| formula | space group | system | theory | remark | result |
|---|---|---|---|---|---|
| CrMoN2 | P-3m1, #164 | - | LDA | doubtful | DOS within ~0.2 eV of EF 0.679 states/eV per atom; mean Fermi speed 4.348 10⁵ m/s |
| Pt3PdGe4 | Pm, #6 | - | r²SCAN | - | DOS within ~0.2 eV of EF 0.245 states/eV per atom |
| Be3CuO4 | Amm2, #38 | - | GGA-PBE | - | DOS within ~0.2 eV of EF 0.310 states/eV per atom; degree of spin polarisation around EF -77.61 %; largest single-site spin moment (m_max) 0.574 Bohr magnetons |
| ZrSnTe4 | - | sheet | GGA-PBEsol | - | DOS within ~0.2 eV of EF 0.325 states/eV per atom |